Calculated properties

When AlB2N2P in P3m1 (+1.5% biaxial strain in the (0001) plane) is calculated with PBE, the calculated band gap is 0.32 eV.

When Al2AsP in P3m1 is calculated with HSE06, the calculated band gap is 2.44 eV.